Q: What does BEEF-vdW give for the neutral point defect V$_{Sb}$ in hexagonal In$_{3}$As$_{2}$Sb (P6$_{3}$mc) (36-atom cell) (remark: doubtful: the moment doesn't fit the electron count, so bands are partly filled on this k-mesh)?
A: The net spin magnetic moment per cell is 0.749 Bohr magnetons and the maximum site-projected spin moment is 0.069 Bohr magnetons.

Task: estimate the AM05 result for a neutral Ti vacancy (site 2 of 2) in Ti3GeO8 (Cmmm) (24-atom cell) (remark: doubtful: the moment doesn't fit the electron count, so bands are partly filled on this k-mesh).
Answer: net spin magnetic moment per cell 3.512 Bohr magnetons and maximum site-projected spin moment 0.692 Bohr magnetons

Q: What does LDA+U give for the point defect Ag$_{Li}$ (site 1 of 3) in orthorhombic Li$_{3}$NpO$_{4}$ (Fmmm) (1 in 12)?
A: The net spin magnetic moment per cell is 8 Bohr magnetons and the maximum site-projected spin moment is 1.710 Bohr magnetons.

Task: estimate the r²SCAN+D3(BJ) result for a neutral Li-on-La antisite in LiLa2RuO6 (P21/c) (40-atom cell) (remark: not the ground state).
Answer: net spin magnetic moment per cell 10 Bohr magnetons and maximum site-projected spin moment 1.621 Bohr magnetons